DFT results

1. a-Al-Si-O-N (cation ratio Al:Si = 62:38, N/(N+O) = 0.5): r2SCAN+rVV10 (remark: a learned potential made the glass) mean Born charge (Al) 2.77 e, mean Born charge (N) -2.33 e, mean Born charge (O) -1.99 e, mean Born charge (Si) 3.15 e
2. a-InSiOx (In:Si = 84:16): r2SCAN+rVV10 (remark: a learned potential made the glass) mean Born charge (In) 3.25 e, mean Born charge (O) -2.06 e, mean Born charge (Si) 3.27 e
3. a-Si₀.₅B₀.₃K₀.₂Ox: r2SCAN+rVV10 (remark: a learned potential made the glass) mean Born charge (B) 2.18 e, mean Born charge (K) 1.18 e, mean Born charge (O) -1.57 e, mean Born charge (Si) 3.08 e
4. a-Si₀.₆₉P₀.₁₆B₀.₁₅Ox: r2SCAN+rVV10 (remark: a learned potential made the glass; the cells have voids) mean Born charge (B) 2.24 e, mean Born charge (O) -1.56 e, mean Born charge (P) 3.40 e, mean Born charge (Si) 3.25 e
5. a-Ti₀.₄₄Si₀.₃₃Ta₀.₂₃Ox: r2SCAN+rVV10 (remark: a learned potential made the glass) mean Born charge (O) -2.22 e, mean Born charge (Si) 3.86 e, mean Born charge (Ta) 5.91 e, mean Born charge (Ti) 4.65 e
6. a-Ge–Si–As–Se (17 at.% Ge, 15 at.% Si, 8 at.% As and 60 at.% Se): r2SCAN+rVV10 (remark: a learned potential made the glass) mean Born charge (As) 0.74 e, mean Born charge (Ge) 2.13 e, mean Born charge (Se) -1.28 e, mean Born charge (Si) 2.33 e
7. a-Ge–Sb–Se–S (23 at.% Ge, 11 at.% Sb, 42 at.% Se and 24 at.% S): r2SCAN+rVV10 (remark: a learned potential made the glass) mean Born charge (Ge) 2.57 e, mean Born charge (S) -1.56 e, mean Born charge (Sb) 2.74 e, mean Born charge (Se) -1.21 e
8. a-Ge–As–S (12 at.% Ge, 7 at.% As and 81 at.% S): r2SCAN+rVV10 (remark: a learned potential made the glass) mean Born charge (As) 1.56 e, mean Born charge (Ge) 2.47 e, mean Born charge (S) -0.49 e